La3ScO6 (Amm2), (010) surface, 18.7 Å film
functional: PBEsol
electron affinity (EA): 1.76 eV

NaMnO4 (P21/c), point defect Cr_Mn, sublattice concentration 1/4
functional: r²SCAN+rVV10
remark: doubtful: it relaxed to a cell whose proportions differ from the given one's by over 8%
net spin magnetic moment per cell: 1 μ_B
largest on-site spin moment: 0.647 μ_B